Computed values

| compound | symmetry | case | method | remark | result |
|---|---|---|---|---|---|
| rhombohedral B12 Cl1 Cs3 H12 | R-3m | positive charge carriers (holes) | r2SCAN+SOC | - | Seebeck coefficient at 300 K (doping 1e+18 per cm³) 773 μV/K; Seebeck coefficient at 300 K (doping 1e+19 per cm³) 574 μV/K; Seebeck coefficient at 300 K (doping 1e+20 per cm³) 376 μV/K; Seebeck coefficient at 300 K (doping 1e+21 per cm³) 180 μV/K |
| Be2PN3 | Cmc21 | electrons | r2SCAN+SOC | - | Seebeck coefficient at 900 K (doping 1e+18 per cm³) -623 μV/K; Seebeck coefficient at 900 K (doping 1e+19 per cm³) -427 μV/K; Seebeck coefficient at 900 K (doping 1e+20 per cm³) -252 μV/K; Seebeck coefficient at 900 K (doping 1e+21 per cm³) -143 μV/K |
| CuAl5S8 thiospinel | - | calculated at 600 K | DFT (r2SCAN) | - | median free path (heat carriers) 39 nm; median speed (heat carriers) 3.9 km/s; median lifetime (heat carriers) 9.8 ps |
| MgZn2CrN4 | Pmn21 | at 600 K | DFT (r2SCAN) | - | lattice thermal conductivity within one 100 nm grain (a) 6.3 W/(m K); lattice thermal conductivity within one 100 nm grain (b) 5.0 W/(m K); lattice thermal conductivity within one 100 nm grain (c) 5.7 W/(m K) |
| rhombohedral F6 Ni1 Si1 | R-3 | - | r2SCAN+U and HSE06 | - | highest polar longitudinal frequency 857 cm-1 |
| GaPO4 | R-3 | - | DFT (r2SCAN) | has imaginary modes | most imaginary phonon frequency -31 cm-1; highest phonon frequency 1275 cm-1; highest longitudinal phonon frequency at gamma 1252 cm-1 |
| orthorhombic As1 Bi3 S6 | Cmc2_1 | - | HSE06+SOC | - | undoped Seebeck coefficient (900 K) 31 μV/K |
| Sr5As2P6 | C2/m | at 300 K | r2SCAN+rVV10 | - | lattice thermal conductivity within one 100 nm grain (a) 1.9 W/(m K); lattice thermal conductivity within one 100 nm grain (b) 2.0 W/(m K); lattice thermal conductivity within one 100 nm grain (c) 2.1 W/(m K) |